Mg3Sn2 in R-3c, rhombohedral | r²SCAN | Im ε_inter at ħω = 3 eV 25 | Im ε_inter at ħω = 5 eV 3.7
CuAuAl in Ama2, orthorhombic | r²SCAN | Im ε_inter at ħω = 0.5 eV 20 | Im ε_inter at ħω = 0.75 eV 20 | Im ε_inter at ħω = 1 eV 21 | Im ε_inter at ħω = 1.25 eV 22 | Im ε_inter at ħω = 1.5 eV 16 | Im ε_inter at ħω = 2 eV 15